Computed values

Task: estimate the DD-r2SCANH result for CdZnGeSe<sub>4</sub> [I-4].
Answer: computed energy band gap 2.86 eV

Q: What does DFT-LDA give for CuAg<sub>2</sub>Mo [I4/mmm]?
A: The computed energy band gap is 0.00 eV.

Task: estimate the HSE03 result for FeV<sub>2</sub> [C2/c] (on the lattice of Mn2Fe).
Answer: computed energy band gap 0.00 eV

Q: What does HSE06 hybrid DFT give for AlY<sub>4</sub>Mg<sub>3</sub> [P4/mmm]?
A: The computed energy band gap is 0.00 eV.

Task: estimate the HSE06+D3(BJ) result for Au3SF2 [Immm].
Answer: computed energy band gap 0.00 eV

Q: What does SOGGA11-X give for Rb3InI4 [Cmmm]?
A: The computed energy band gap is 5.19 eV.

Task: estimate the HSE06 hybrid DFT result for Y10PN [P2/m] (+2% biaxial strain in the (001) plane).
Answer: computed energy band gap 0.00 eV

Q: What does HSE06 hybrid DFT give for Gd<sub>2</sub>BaO<sub>3</sub> [C2/m]?
A: The computed energy band gap is 0.00 eV.

Q: What does GW (G0W0@HSE06) give for AlTaO<sub>4</sub> (aluminum tantalate) [F-43m]?
A: The computed energy band gap is 7.89 eV.

Q: What does LDA (VWN) give for TeAsI [P3m1]?
A: The computed energy band gap is 0.95 eV.

Q: What does HSE06 hybrid DFT give for ordered HgS<sub>0.6</sub>Te<sub>0.4</sub> [Imm2] (on the lattice of Cd5S3Te2)?
A: The computed energy band gap is 0.00 eV.

Task: estimate the AM05 result for AuTa [P2<sub>1</sub>/m] (on the lattice of VAu).
Answer: computed energy band gap 0.00 eV

Q: What does HISS give for ZnFe<sub>2</sub>Y [R3m] (remark: doubtful: it relaxed to a cell whose proportions differ from the given one's by over 8%)?
A: The computed energy band gap is 0.00 eV.

Task: estimate the DFT-LDA result for Be<sub>2</sub>RbF<sub>5</sub> [C2] (+3% shear strain between [010] and [100]).
Answer: computed energy band gap 6.90 eV

Task: estimate the TPSS result for 4H-silicon carbide [P6<sub>3</sub>mc] (started as P63mc).
Answer: computed energy band gap 2.36 eV
As measured, SiC (P63mc) has a band gap of 3.23 eV (4H, approximate).

Q: What does HSE06 hybrid DFT give for TaSi<sub>5</sub>C<sub>6</sub> [P3m1]?
A: The computed energy band gap is 0.00 eV.

Task: estimate the WC result for Sn<sub>2</sub>AgZnSr [I-4m2].
Answer: computed energy band gap 0.00 eV

Q: What does HSE06 hybrid DFT give for GaAl<sub>3</sub>In<sub>2</sub>Zn<sub>2</sub>Sr<sub>2</sub> [C2] (on the lattice of Sr2Zn2In2Cd3Ga)?
A: The computed energy band gap is 0.00 eV.

Q: What does HSE06 hybrid DFT give for GaMnV [I4mm] (+1.5% uniaxial strain along [001], other dimensions held)?
A: The computed energy band gap is 0.00 eV.

Task: estimate the r2SCAN meta-GGA result for SnGeSi<sub>2</sub>O<sub>8</sub> [Cmm2].
Answer: computed energy band gap 3.36 eV

Task: estimate the PBEsol+DMFT result for Ag<sub>2</sub>PtPd<sub>3</sub>S<sub>6</sub> [P-3m1].
Answer: computed energy band gap 0.91 eV

Task: estimate the HISS+SOC result for Ga<sub>6</sub>PN<sub>3</sub>Sb<sub>2</sub> [Cm].
Answer: computed energy band gap 0.00 eV

Q: What does HSE06 hybrid DFT give for cubic indium nitride (-1.5% biaxial strain in the (110) plane)?
A: The computed energy band gap is 0.55 eV.
Experiment gives unstrained InN (zincblende, F-43m) a band gap of 0.61 eV (direct).

Task: estimate the r2SCAN meta-GGA result for In<sub>3</sub>PBi<sub>2</sub> [P3m1].
Answer: computed energy band gap 0.00 eV

Q: What does DD-r2SCANH give for Si<sub>2</sub>C<sub>3</sub> [I-4m2]?
A: The computed energy band gap is 2.38 eV.

Task: estimate the HISS result for Ga4P3Sb [I-42m] (on the lattice of In4P3Sb).
Answer: computed energy band gap 0.47 eV

Q: What does LC-ωPBE give for K3Cd2Cl7 [I4/mmm]?
A: The computed energy band gap is 9.17 eV.

Q: What does GFN1-xTB (tight binding) give for Ti<sub>3</sub>SeO<sub>5</sub> [P31m] (remark: doubtful: it relaxed to a cell whose proportions differ from the given one's by over 8%)?
A: The computed energy band gap is 0.90 eV.

Task: estimate the GGA-PBEsol result for B4PAsSb2 [R3m] (-0.5% uniaxial strain along [11-20]).
Answer: computed energy band gap 0.37 eV

Task: estimate the HSE06 hybrid DFT result for Zr2RuZn [P4/mmm] (on the lattice of Ti2RuZn).
Answer: computed energy band gap 0.00 eV

Q: What does HSE06 hybrid DFT give for Cu<sub>2</sub>BaP<sub>4</sub> [Fddd]?
A: The computed energy band gap is 0.67 eV.

Q: What does HISS give for Zn<sub>2</sub>AuCaSi [I4mm] (-3.6% uniaxial strain along [100])?
A: The computed energy band gap is 0.00 eV.